First-principles data

With r2SCAN meta-GGA, we obtain for Ba3SrS4 [Pm-3m] an enthalpy of mixing ΔH_mix from the Fm-3m end members BaS and SrS of 26.58 meV per atom.